Relaxed structures from a DFT study of the reaction O-H* + Ti(OiPr)4 → O-Ti(OiPr)3* + iPrOH (first ligand exchange) on hydroxylated monoclinic ZrO2(-111), with 4.5 bridging OH per nm²

They can include metastable forms, forms that only their symmetry keeps from distorting, and reference structures, such as a clean host or a free molecule. Many lattices were held, and may come from another functional. Learned potentials proposed many of the starting structures, and made any amorphous part.

A slab (9 C, 32 H, 81 O, 1 Ti and 36 Zr atoms), relaxed in r2SCAN+rVV10 with the first 45 atoms held:
159
Lattice="11.9703 0 0 -4.9808 11.1149 0 0 0 30" pbc="T T F"
H 0.136 2.003 6.001
H 6.455 5.707 6.001
H 0.808 9.414 6
H 7.439 2.71 6.131
H 1.79 6.416 6.131
H -3.862 10.115 6.135
O -0.314 2.757 6.399
O 6.005 6.461 6.4
O 0.357 10.167 6.4
O 7.946 3.331 6.665
O 2.297 7.037 6.664
O -3.355 10.739 6.665
O 10.665 0.424 7.316
O 5.014 4.129 7.315
O -0.636 7.834 7.316
O 4.15 0.677 7.63
O 8.146 0.699 7.563
Zr 9.684 2.355 7.648
O -1.501 4.382 7.631
O 2.496 4.404 7.561
Zr 4.033 6.059 7.648
O -3.154 8.109 7.562
O 4.819 8.087 7.63
Zr -1.617 9.764 7.648
Zr 3.741 2.632 8.046
Zr -1.91 6.337 8.046
Zr 4.411 10.042 8.046
Zr 6.226 0.108 8.101
Zr 0.575 3.813 8.1
Zr 6.894 7.518 8.101
O 1.75 2.014 8.175
O 8.07 5.719 8.178
O 2.42 9.424 8.178
Zr 0.501 0.4 8.405
Zr 6.821 4.106 8.405
Zr 1.17 7.811 8.405
O 5.89 2.14 8.743
O 0.24 5.845 8.743
O 6.559 9.55 8.743
O -0.659 2.231 9.026
O 5.661 5.936 9.027
O 0.01 9.641 9.027
O 8.57 3.07 9.241
O 2.919 6.775 9.241
O -2.731 10.48 9.24
O 3.796 3.01 9.981
O -1.861 6.699 9.993
O 4.47 10.432 9.994
O 6.691 0.186 10.319
O 1.021 3.902 10.308
O 7.354 7.594 10.333
O 0.241 0.317 10.546
O 6.572 4.02 10.545
O 0.915 7.728 10.546
Zr 5.567 2.026 10.842
Zr -0.093 5.735 10.841
Zr 6.216 9.455 10.877
O 4.253 0.467 11.032
O 4.918 7.873 11.025
O -1.407 4.166 11.066
Zr -0.274 2.336 11.172
Zr 6.041 6.038 11.166
Zr 0.394 9.749 11.167
Zr -2.68 10.965 11.25
Zr 8.617 3.535 11.289
Zr 2.97 7.264 11.256
O 4.084 5.443 11.393
O -1.567 9.133 11.4
O 9.751 1.73 11.45
Zr 8.451 0.145 11.608
Zr 2.775 3.874 11.566
Zr -2.879 7.566 11.588
O 1.792 1.879 11.857
O 8.103 5.546 11.925
O 2.458 9.292 11.898
O 7.3 1.983 12.101
O 1.641 5.697 12.104
O -3.993 9.409 12.11
O 4.561 2.958 12.411
O -1.099 6.614 12.441
O 5.214 10.292 12.477
O -0.203 2.814 13.206
O 6.082 6.483 13.199
O 0.422 10.162 13.19
O 3.309 7.332 13.382
O -2.304 11.077 13.388
O 8.939 3.617 13.539
O 8.154 0.067 13.734
O 2.452 3.751 13.668
O -3.223 7.461 13.689
Zr 1.544 1.768 14.006
Zr 2.17 9.188 14.026
Zr 7.821 5.468 14.06
O 0.245 0.182 14.221
Zr 2.139 5.792 14.313
O 0.939 7.595 14.343
Zr -3.556 9.503 14.308
Zr 7.659 2.021 14.374
Zr 4.562 3.247 14.363
Zr -1.067 7 14.374
O 5.69 1.426 14.529
O 6.589 3.854 14.506
Zr 5.275 10.673 14.511
Zr -1.218 3.66 14.794
O 0.191 5.216 14.817
O 4.177 5.225 14.783
Zr 4.951 7.229 14.774
O -1.485 8.93 14.816
O 6.505 8.905 14.841
Zr -0.699 10.957 14.775
O 9.816 1.662 15.03
O 3.987 9.105 15.048
O -2.335 5.494 15.106
O 3.3 1.781 15.158
O 0.512 2.557 15.706
O 6.702 6.345 15.778
O 1.098 10.094 15.756
O 3.004 6.816 16.048
O -2.702 10.562 16.02
H 7.191 7.063 16.198
H 1.613 10.812 16.165
H 1.814 0.208 16.391
O 7.675 1.581 16.429
H 0.982 2.977 16.43
H 2.536 7.569 16.429
O 5.224 10.941 16.757
O 10.126 3.375 16.909
Ti 9.344 1.559 17
H 5.68 8.989 17.066
H -1.026 6.067 17.215
H 8.494 5.492 17.364
H 3.251 9.4 17.54
H 0.194 4.892 17.74
C 5.352 9.84 17.678
C -0.785 5.319 17.973
C -1.863 4.254 18.059
C 8.725 4.855 18.219
H -4.573 10.313 18.172
H 7.96 4.074 18.268
C 4.019 9.494 18.313
C 6.445 10.148 18.683
O 9.171 1.583 18.805
H 4.092 8.541 18.845
H 10.333 3.617 18.921
H -0.71 5.829 18.937
H 3.71 10.267 19.017
H 6.6 1.966 19.098
H 8.671 5.454 19.133
H 6.188 11.039 19.262
H 6.569 9.308 19.375
H 6.943 0.404 19.851
C 7.067 1.485 19.959
C 8.54 1.851 20.037
H 8.62 2.935 20.216
H 6.547 1.803 20.867
H 9.21 0.048 21.029
C 9.267 1.131 21.163
H 10.32 1.422 21.185
H 8.819 1.381 22.128
